Simulation summary

With HISS, we obtain for a (1 1 0)-oriented monoclinic Sr-Mg-Cu compound SrMg3Cu surface (P2_1/m, no. 11) (8.1 Å thick) a density of states within about 0.2 eV of the Fermi level of 0.512 states/eV per atom.
With DFT-PBEsol, we obtain for a (001) film of TiCoGa2 (about 9 Å thick (on the ordered crystal's own axes)) a density of states within about 0.2 eV of the Fermi level of 0.490 states/eV per atom.
Calculations on the (110) surface of NiAu4Zn3 (P4/mmm) (6.6 Å film) with DFT-r2SCAN (remark: doubtful) yield a density of states within about 0.2 eV of the Fermi level of 0.525 states/eV per atom.
Calculations on a (11-20)-oriented rhombohedral Ba-Ag-Zn compound BaAgZn2 surface (R-3m, no. 166) (6.7 Å thick) with r²SCAN+SOC yield a density of states within about 0.2 eV of the Fermi level of 0.668 states/eV per atom.
With DFT (LDA), we obtain for the (1 0 0) facet of tetragonal lanthanum tin telluride (La5SnTe4) (I4/m, no. 87) (10.2 Å thick) (remark: doubtful) a density of states within about 0.2 eV of the Fermi level of 0.499 states/eV per atom.
Calculations on the (010) surface of Nb2W2Mo (Fmm2) (4.5 Å film) with HISS yield a density of states within about 0.2 eV of the Fermi level of 0.767 states/eV per atom.
Calculations on a (1 1 0)-oriented tetragonal Nb-Ni-Zn compound NbNi2Zn3 surface (P4/mmm, no. 123) (8.1 Å thick) with DFT-PBEsol yield a density of states within about 0.2 eV of the Fermi level of 0.596 states/eV per atom.
Calculations on a (001) film of scandium titanium antimonide (Sc4TiSb5) (roughly 14 Å in thickness, corresponding to a {100} face of the cubic parent) with DFT-PBEsol yield a density of states within about 0.2 eV of the Fermi level of 0.367 states/eV per atom.
Calculations on cubic Te (Pm-3m, no. 221) with mBEEF yield a density of states within about 0.2 eV of the Fermi level of 0.559 states/eV per atom and a mean Fermi velocity of 15.68 10⁵ m/s.
With DFT-HSE06, we obtain for the (100) surface of Ti2PdSi2 (P4/mbm) (6.2 Å film) a density of states within about 0.2 eV of the Fermi level of 0.369 states/eV per atom.
With DFT-HSE06, we obtain for rhombohedral palladium aluminum silicide (PdAl4Si) (R-3m, no. 166) a density of states within about 0.2 eV of the Fermi level of 0.255 states/eV per atom.
Calculations on the (010) surface of La2Mo2C3 (C2/m) (6.9 Å film) with DFT-PBEsol yield a density of states within about 0.2 eV of the Fermi level of 0.637 states/eV per atom.
Calculations on the (1 1 0) facet of orthorhombic ruthenium boride (RuB2) (Pmmn, no. 59) (7.3 Å thick) with BLYP yield a density of states within about 0.2 eV of the Fermi level of 0.366 states/eV per atom.
With rev-vdW-DF2, we obtain for a (1 0 0)-oriented tetragonal Y-Zr-Bi compound YZrBi surface (P4/nmm, no. 129) (10.8 Å thick) a density of states within about 0.2 eV of the Fermi level of 1.044 states/eV per atom.
With optB88-vdW, we obtain for orthorhombic W-Pt compound WPt3 (Pmmn, no. 59) a density of states within about 0.2 eV of the Fermi level of 0.621 states/eV per atom.
With optPBE-vdW, we obtain for the (110) surface of CaLaNiCu (Amm2) (7.1 Å film) a density of states within about 0.2 eV of the Fermi level of 0.704 states/eV per atom.